Task: estimate the r2SCAN on PBEsol geometries result for randomly placed interstitial C atoms in titanium (P63/mmc, hexagonal) (12.0 defects per 100 lattice sites).
Answer: approximate percentage of the projected density of states at EF on Ti atoms 99 % and approximate percentage of the projected density of states at EF on C atoms 1 %

Task: estimate the rev-vdW-DF2//r2SCAN+rVV10 result for an inhibitor layer of (tert-butyl)(dimethylamino)dimethylsilane (bound by SiMe2(tBu)(NMe2) + H* → SiC6H15* + C2H7N) on amorphous SiO2 surface with an OH density of 4.1 nm⁻² (simulation cell cross-section 1.45 nm²) (remark: r2SCAN+rVV10 missed its lab check on layers' densities and losses; one patch of a glass that a learned potential made; the slab has a lower form).
Answer: saturation density of molecules, until sites are exhausted or further molecules bind over 0.6 eV more weakly than the first 2.1 molecules per nm²

Task: estimate the DFT (r2SCAN) result for a Zn atom (bonded to 4 O; 3.91 Å from the defect) at interstitial H (charge -1; as a hydroxyl; nearest metals Zn at 2.4 Å, Zn at 2.4 Å, Zn at 2.5 Å, Ga at 2.8 Å and In at 3.0 Å) in amorphous In-Ga-Zn oxide (In:Ga:Zn = 1:1:2) (remark: such values missed their lab check; a learned potential made the glass; it may ionize in a larger cell; metals trap two of the electrons, and in HSE06 such forms are almost never as stable as charge +1).
Answer: ⁶⁷Zn C_Q 19.8 MHz and asymmetry parameter η of the electric field gradient tensor 0.71

Q: What does PBEsol + harmonic transition-state theory on rescaled r2SCAN geometries and vibrations give for interstitial O (O_i) diffusion in cobalt monoaluminide (Pm-3m, cubic) (remark: not checked against measurements; run without spin, though r2SCAN would give the crystal moments; the barrier differs much at the rougher settings that chose the path; most of the impurity would be trapped at vacancies, so a measured diffusivity would be lower)?
A: The log₁₀ D (D in m²/s) at 100 °C is -12.5, the log₁₀ D (D in m²/s) at 400 °C is -10.2, the log₁₀ D (D in m²/s) at 800 °C is -9.1, the diffusion Ea (local Arrhenius slope, 400 °C) is 0.39 eV and the log₁₀[D₀/(m² s⁻¹)] at 400 °C is -7.3.

Task: estimate the harmonic transition-state theory on r2SCAN+rVV10//rev-vdW-DF2 result for the abstraction of one CH3CH(CH2)CH3 ligand from Al(CH3CH(CH2)CH3)3Cl* by Rh(PF3)2* to yield Al(CH3CH(CH2)CH3)2Cl* and Rh(CH3CH(CH2)CH3)(PF3)2* on Al/Rh-terminated RhAl(110) (remark: the same calculation in rev-vdW-DF2 missed its lab check on barriers; an adsorbate has partly split).
Answer: base-10 logarithm of the per-site reverse rate constant in s⁻¹ at 300 °C and unit coverages -3.4

Q: What does ωB97M-V//ωB97X-D3(BJ) give for gaseous POBr (name: bromooxophosphorus)?
A: The cation relaxation energy (E_relaxed − E_neutral geometry) is -0.14 eV and the energy change on structural relaxation of the anion after vertical electron attachment is -0.31 eV.

Q: What does PBEsol (partly with r2SCAN force constants) + T-matrix and Boltzmann transport give for Gd substituting for Ga in gallium monoarsenide (neutral defects at 1e20 cm⁻³) (remark: the same calculation in r2SCAN missed its lab check; from a small supercell, whose images affect the defect strongly)?
A: The drop in κ_lat at T = 300 K is 55 % and the additional thermal resistivity at 300 K is 34 m K/kW.

Task: estimate the scalar-relativistic MP2 result for an isolated pair of neutral Al and Ti atoms (lowest electronic state found, head-on collision, by centre-of-mass energy) (remark: not checked against measurements).
Answer: classical turning point at 1 eV 1.969 Å, classical turning point at 3 eV 1.701 Å, classical turning point at 10 eV 1.451 Å, classical turning point at 100 eV 0.921 Å, classical turning point at 300 eV 0.649 Å and classical turning point at 1000 eV 0.4281 Å

Q: What does DFT (r2SCAN) give for polar orthorhombic (Pca21) ZrO2 with Ge on 6.25% of the cation sites ((111) film at -2% biaxial strain, one quasi-random Zr30Ge2O64 cell, uniform polarization reversal with the polar and spacer layers swapping roles) (remark: not checked against measurements; probably an upper bound)?
A: The polarization switching barrier is 3.9 meV per formula unit.

Q: What does r2SCAN+rVV10 give for an isolated Ru adatom on Cl-covered Si(111) (Cl bound 1:1 to the top-layer Si atoms) (remark: this method missed its lab check on barriers; the adatom is metastable, as it's lower once it enters or rearranges the surface; it may sink or react before it hops; it lies within the top layers, so is no ordinary adatom; may depend on the cell and k-mesh; assumes that the spin changes freely along the path)?
A: The hopping barrier along the easiest diffusion direction is 0.901 eV.

Q: What does CCSD(T)//PBE0-D3(BJ) give for the gas-phase reaction Zr(OMe)4(C2H4) → Zr(OMe)4 + C2H4 (remark: not checked against measurements; a ligand is only loosely held)?
A: The bond dissociation enthalpy at 298 K is 11.3 kJ/mol.

Task: estimate the DD-PBE0 on HSE06 geometries result for Cl substituting for C neighboring a missing Si atom in 4H-carborundum (P63mc, hexagonal) (4H polytype, charge +2, spin 3/2, on the hexagonal site of Si and the quasi-cubic site of C, about Cs symmetry, nucleus: C with 4 Si at 1.88 to 1.89 Å, 2.91 Å from the atom with the most spin, mean of 4 alike) (remark: a state with opposed spins is lower; the ground state is unsure).
Answer: ¹³C Fermi contact term a 5.87 MHz, anisotropic ¹³C HFC A_aniso (A∥ = A_iso + 2A_aniso) 1.71 MHz and local spin population from Voronoi analysis 0.046 electrons

Q: What does harmonic transition-state theory on r2SCAN+rVV10//rev-vdW-DF2 give for the dissociation of adsorbed CH3CH2CH3 into adsorbed CH3CH2CH2 and H on Rh(211) (remark: the same calculation in rev-vdW-DF2 missed its lab check on barriers; the slab's lower magnetic state isn't used)?
A: The decadic logarithm of the forward rate coefficient in s⁻¹ at 200 °C is 8.3, the decadic logarithm of the forward rate coefficient in s⁻¹ at 300 °C is 9.1, the decadic logarithm of the forward rate coefficient in s⁻¹ at 400 °C is 9.7, the base-10 logarithm of the per-site reverse rate constant in s⁻¹ at 300 °C and unit coverages is 5.7 and the log10 of the reactive sticking coefficient at 300 °C is -0.3.

Q: What does optB86b-vdW give for a stack of α-In2Se3 (fourfold side up), α-In2Se3 (fourfold side down) and α-In2Se3 (fourfold side down) (bottom to top) in AcBbA BcCaB CaAbC stacking (stacking sequence read from the bottom up, capital letters denote anions) (remark: not checked against measurements; rough, as the gap is nearly or fully closed)?
A: The interlayer E_bind (per interface) is 19.73 meV/Å^2, the out-of-plane potential difference (top minus bottom, in vacuum) is -632.6 mV and the out-of-plane 2D polarization (positive upward) is -5.601 pC/m.

Task: estimate the harmonic transition-state theory on optB88-vdW//rev-vdW-DF2 result for the dissociation of adsorbed MoOF4 into adsorbed MoOF3 and F on Mo(111) (remark: the same calculation in rev-vdW-DF2 missed its lab check on barriers; it probably has a faster way to split).
Answer: decadic logarithm of the forward rate coefficient in s⁻¹ at 200 °C 12.2, decadic logarithm of the forward rate coefficient in s⁻¹ at 300 °C 12.4, decadic logarithm of the forward rate coefficient in s⁻¹ at 400 °C 12.4, base-10 logarithm of the per-site reverse rate constant in s⁻¹ at 300 °C and unit coverages 1.5 and log10 of the reactive sticking coefficient at 300 °C 0.0

Q: What does ωB97M-V//ωB97X-D3(BJ) give for the reaction Ni(CO)3(NH3)⁺(g) → Ni(CO)2(NH3)⁺(g) + CO(g) (remark: not checked against measurements; far from the other functionals; the double hybrid and the other functionals disagree)?
A: The dissociation energy at 0 K is 0.60 eV.

Task: estimate the scalar-relativistic CCSD(T) result for an isolated pair of neutral Ti and Ag atoms (lowest electronic state found, relative to the separate atoms) (remark: not checked against measurements).
Answer: interatomic potential energy U(r) at r = 0.3 Å 6954.2 eV, interatomic potential energy U(r) at r = 0.35 Å 4670.4 eV, interatomic potential energy U(r) at r = 0.4 Å 3268.7 eV, interatomic potential energy U(r) at r = 0.45 Å 2357.8 eV, interatomic potential energy U(r) at r = 0.5 Å 1746.4 eV and interatomic potential energy U(r) at r = 0.6 Å 995.9 eV

Q: What does PBE0-D3(BJ)/SMD//B3LYP-D4 with no outer waters and a literature proton hydration energy give for the aqueous equilibrium [Sn(OH)4(H2O)2] + HSO4⁻ + H⁺ ⇌ [Sn(SO4)(OH)2(H2O)3] + H2O (ligand, in any protonation state: sulfate) (remark: not checked against measurements, and ωB97M-V/SMD's mean absolute error on binding constants is 8.1 log units)?
A: The base-10 logarithm of the equilibrium constant at 25 °C is 6.2.

Q: What does r2SCAN+rVV10 give for ZrO2 (polar orthorhombic, No. 29) doped with La and Ta on 12.5% and 12.5% of the cation sites respectively (mechanically free, single Zr24La4Ta4O64 SQS, monodomain, long axis as 1, polarization as 3, sign of P taken from the fluorite reference) (remark: not checked against measurements; the polar phase is strongly distorted)?
A: The elastic constant C44 is 61 GPa, the elastic constant C55 is 15 GPa and the elastic constant C66 is 62 GPa.

Q: What does DFT (r2SCAN) give for a free-standing 0.44 nm diameter [110] nanowire of RhSi (P213) (8 atoms per repeat, as Rh4Si4) (remark: this method missed its lab check on elements' work functions; partly reconstructed from the ideal cut)?
A: The work function Φ is 4.21 eV.

Q: What does r2SCAN+rVV10//rev-vdW-DF2 give for the reaction WOCl2* → WCl2* + O* on Si-terminated tetragonal WSi2(112) (remark: this method puts whole depositions too far uphill; the surface itself rearranges)?
A: The reaction energy for separately adsorbed reactants and products is -0.64 eV.

Q: What does HSE06-D3(BJ)//r2SCAN+rVV10 give for the reaction MgCl2* + NH3(g) → MgCl2(NH3)* at a top Mg atom (originally bonded to 5 O) on clean MgO(100) slab (1.41 nm^2 surface supercell) (remark: not checked against measurements; a state may be metastable)?
A: The energy of reaction for ligand uptake is -0.85 eV.

Task: estimate the HSE06-D3(BJ)//r2SCAN+rVV10 result for the reaction PH2* → PH* + H* (decomposition of an adsorbed fragment; the group's H moves to a surface Si atom that is two bonds from its site, and its P atom bonds to a surface Si atom that is bonded to its site) at the two atoms of one dimer (Si-PH2 and Si-H) on otherwise clean silicon (001) surface with 2×1 periodicity and a single germanium atom immediately below the reaction site (periodic surface cell, 2.36 nm²) (remark: not checked against measurements; a bare dimer is flat rather than buckled in some state).
Answer: energy change of the reaction -0.07 eV and E_rxn to the product, at the best site located -0.61 eV

Task: estimate the RPBE result for off-center Cl on Si's site in lutetium monosilicide (Cmcm, orthorhombic) (remark: not checked against measurements).
Answer: formation energy relative to the most stable Cl site in the extreme Lu-rich limit, where a native defect has zero formation energy 0.00 eV, formation energy relative to the most stable Cl site in the extreme Si-rich limit, where a native defect has zero formation energy 0.92 eV and formation energy relative to the most stable Cl site, at the midpoint of the chemical potential range 0.00 eV